compound, symmetry, case, functional, remark, result
In-doped polar orthorhombic ZrO2 (Pca2₁) with In on 6.25% of cation sites and charge-compensating vacancies on 1.56% of O sites, -, "(111) film, 0% epitaxial strain, one Zr30In2O63 SQS supercell", DFT (PBEsol), not checked against measurements, lattice parameter a 5.265 Å; unit-cell dimension along the b axis 5.059 Å; unit-cell dimension along the c axis 5.085 Å
amorphous InGaZnO4 of low density (5.24 g/cm³), -, "Zn atom (bonded to 4 O; 3.81 Å from the defect) at an O vacancy (charge +2; the missing O was bonded to 1 In, 1 Ga and 1 Zn; nearest metals Zn at 2.2 Å, Ga at 3.0 Å, Zn at 3.4 Å, In at 3.4 Å and Zn at 3.4 Å)", DFT (r2SCAN), "not checked against measurements; a learned potential made the glass; the structure isn't a minimum in HSE06; includes a lasting rearrangement of the glass; without the cell's charged background, about 0.2 eV higher per unit of positive charge; with the core hole its sign may differ", "initial-state chemical shift of the Zn 1s binding energy from its mean in the defect-free film -0.22 eV; Zn 1s binding energy shift in the initial-state approximation, relative to the same atom without the defect -0.44 eV"
a-In–Ga–Zn–O with cation ratio In:Ga:Zn = 2:1:3, -, "O atom (bonded to 1 In, 1 Ga and 2 Zn; 2.58 Å from the defect) at interstitial H (charge -1; as H on metal; nearest metals Zn at 1.6 Å, Zn at 1.9 Å, Zn at 2.8 Å, Zn at 3.0 Å and In at 3.1 Å)", DFT (r2SCAN), "not checked against measurements; a learned potential made the glass; the structure isn't a minimum in HSE06; usually not the lowest form at this charge; without the cell's charged background, about 0.2 eV higher per unit of positive charge; with the core hole its sign may differ", "initial-state chemical shift of the O 1s binding energy from its mean in the defect-free film -0.12 eV; O 1s binding energy shift in the initial-state approximation, relative to the same atom without the defect -0.09 eV"
"O in the Σ = 5 (210) symmetric tilt boundary of fcc Ir, tilt axis [001]", -, "at interstitial sites, 3.03 atoms nm⁻² of solute", DFT (r2SCAN), the solute changed the boundary's structure, nearest-neighbour O–Ir spacing (minimum) 1.96 Å; Bader charge of the O solute -0.89 e; solute-induced expansion normal to the boundary (relative to the clean boundary) 0.20 Å
amorphous In-Ga-Zn oxide (In:Ga:Zn = 10:1:1), -, "O atom (bonded to 4 In at 2.16 to 2.23 Å) (the higher in coupling of 2 such), defect-free, quenched sample 2", LAK on r2SCAN geometries, such values missed their lab check; a learned potential made the glass, electric quadrupole coupling constant C_Q of the O-17 nucleus 1.47 MHz
Lu4Ru7Ge6, Im-3m, r2SCAN structure, DFT (r2SCAN), -, ⟨vF⟩ 2.58 ×10⁵ m/s
Ni3Li5N3, P-62m, -, DFT (PBEsol), not checked against measurements, a-axis ρ₀λ figure of merit in the constant-mean-free-path approximation 183 ×10⁻¹⁶ Ω m²; ρ₀λ product along c (constant mean free path approximation) 3.95 ×10⁻¹⁶ Ω m²; direction-averaged ρ₀λ product (constant mean free path approximation) 11.4 ×10⁻¹⁶ Ω m²
gaseous trimethylsilane (SiHMe3), -, "Si atom (bonded to H and 3 C), free gas-phase molecule", PBEsol ΔSCF on r2SCAN+rVV10 geometries, -, "Si 2p3/2 ionization potential (IP, relative to vacuum, aligned to one experimental line) 105.99 eV; Si 2p3/2 core-level shift with respect to Si bound to 4 H atoms in gaseous SiH4 -1.11 eV"
dissociation of adsorbed SiFI into adsorbed SiI and an adsorbed F atom on Si-terminated IrSi(011) (axes b < a < c), -, -, r2SCAN+rVV10//rev-vdW-DF2, not checked against measurements; an adsorbate has partly split, reaction energy at infinite separation of the adsorbed species 0.15 eV
H scission step BH2OC(CH3)(CHC(CH3)(O))* → BHOC(CH3)(CHC(CH3)(O))* + H* on the (211) facet of Rh, -, -, harmonic transition-state theory on optB88-vdW//rev-vdW-DF2, the same calculation in rev-vdW-DF2 missed its lab check on barriers; a bond is so stretched that an adsorbate may be little more than its pieces, "300 °C reverse rate constant per site at unit coverages, log10(k/s⁻¹) 8.3"
surface reaction CCHCHCHCCHO(ads) + O(ads) → CCCHCHCCHO(ads) + OH(ads) on Mo(111), -, -, rev-vdW-DF2, not checked against measurements, reaction energy at infinite separation of the adsorbed species -0.08 eV
c-silicon, -, "Ge–H defect pair (Ge_Si–H_i), charge -1, C3v symmetry, atom: the defect's H, with 1 Si as neighbours", DFT (r2SCAN), -, highest single-atom vibrational wavenumber with all other atoms frozen 1286 cm-1; Einstein-oscillator wavenumber ν̃_E for one atom vibrating along its second-stiffest axis in an otherwise rigid lattice 766 cm-1; lowest principal Einstein frequency of the atom with the rest of the lattice held fixed 765 cm-1
layered hexagonal (held flat) AlN with B on 4.17% of the cation sites, -, "clamped to the wurtzite phase's (0001) plane at -1% biaxial strain, one quasi-random Al46B2N48 cell", r2SCAN+rVV10, -, average AIM (Bader) charge of Al 2.52 e; average AIM (Bader) charge of B 2.32 e; average AIM (Bader) charge of N -2.52 e
gaseous TaEt, -, name: ethyltantalum, B2GP-PLYP-D3(BJ)//ωB97X-D3(BJ), not checked against measurements, vertical ionization energy 6.76 eV; adiabatic ionization potential with rearrangement of the cation 6.60 eV; vertical electron affinity 0.31 eV; adiabatic electron affinity (EA_a) 0.41 eV; vertical electron detachment energy of the anion 0.47 eV
gas-phase dissociative ionization e⁻ + RhCp(CO)(py) → RhCp(py)⁺ (rearranged) + CO + 2 e⁻, -, py: pyridine, B2GP-PLYP-D3(BJ)//ωB97X-D3(BJ), not checked against measurements, thermochemical reaction threshold ΔE(0 K) 7.94 eV
a-In–Ga–Zn–O with cation ratio In:Ga:Zn = 3:1:2, -, "Ga atom (neighbours O at 1.89, 1.90, 1.91 and 1.96 Å; H at 1.68 Å; nearest metal Zn at 3.04 Å; 1.68 Å from the defect) at interstitial H (charge -1; as H on metal; nearest metals Ga at 1.7 Å, In at 1.9 Å, Zn at 2.2 Å, Ga at 3.0 Å and In at 3.4 Å)", HSE06 ΔSCF on r2SCAN geometries, "not checked against measurements; a learned potential made the glass; the structure isn't a minimum in HSE06; usually not the lowest form at this charge; without the cell's charged background, about 0.2 eV higher per unit of positive charge", XPS chemical shift ΔEb of the Ga 2p level relative to its mean in the defect-free film -0.02 eV